{"formula": "substrate-free Hf0.5Zr0.5O2 film with a thickness of 8 cation layers, cut parallel to the (101) plane of the polar Pca21 crystal", "case": "polar axis c, Hf and Zr in alternate planes, at +1.5% biaxial strain, bare", "xc": "r2SCAN on r2SCAN+rVV10 geometries", "remark": "not checked against measurements", "energy of the equally strained parent crystal relative to the unstrained bulk monoclinic (P21/c) phase [meV per cation]": 66.1}
{"formula": "unsupported (100) nanosheet comprising 6 cationic layers of orthorhombic Pbcn-ZrO2", "case": "indexed on a 5.0 × 5.6 × 5.2 Å cell, at +1.5% biaxial strain, bare", "xc": "LDA on r2SCAN+rVV10 geometries", "remark": "not checked against measurements", "energy of the equally strained parent crystal relative to the unstrained bulk monoclinic (P21/c) phase [meV per cation]": 211.3}
{"formula": "a free-standing (111) film of 5 cation layers cut from cubic P-43m HfO2", "case": "at +1.5% biaxial strain, bare, held to its symmetry", "xc": "r2SCAN+rVV10", "remark": "not checked against measurements", "energy of the equally strained parent crystal relative to the unstrained bulk monoclinic (P21/c) phase [meV per cation]": 164.8}